## CaRu2As2 (I4/mmm)
DFT-HSE06 results
calculated energy gap: 0.0 eV